With DFT (LDA), we obtain for scandium mononitride (space group Fm3̄m) an electronic density of states near the Fermi level (within about 0.4 eV) of 0.045 states/eV per atom.

Calculations on Li₂Ag₄SnGe (space group P4/nmm) (2 + 2 superlattice) with DFT-PBEsol yield an electronic density of states near the Fermi level (within about 0.4 eV) of 0.239 states/eV per atom.

Calculations on Ni₄SbPAs₂ (space group Pmm2) (1 + 1 superlattice) with DFT-PBE yield an electronic density of states near the Fermi level (within about 0.4 eV) of 0.552 states/eV per atom.

With DFT-PBE, we obtain for MoGeSi (space group I4mm) an electronic density of states near the Fermi level (within about 0.4 eV) of 0.193 states/eV per atom.

With RPBE, we obtain for WMoCo6 (space group P-6m2) an electronic density of states near the Fermi level (within about 0.4 eV) of 0.926 states/eV per atom, a spin polarization around the Fermi energy of -6.50 % and a maximum spin magnetic moment on a single atom of 0.404 μB.

With TPSS, we obtain for NaLiTi4O6 (space group P-3m1) (1 + 1 superlattice) (remark: doubtful: the average over energy may be far from the value at the Fermi level itself, and can even change the other way) an electronic density of states near the Fermi level (within about 0.4 eV) of 0.336 states/eV per atom.

Calculations on CoIrAl₂ (space group P4/mmm) with DFT-PBE yield an electronic density of states near the Fermi level (within about 0.4 eV) of 0.345 states/eV per atom.

With PW91, we obtain for Zr₂MoWN₄ (space group P6̄m2) (1 + 1 superlattice) an electronic density of states near the Fermi level (within about 0.4 eV) of 0.426 states/eV per atom.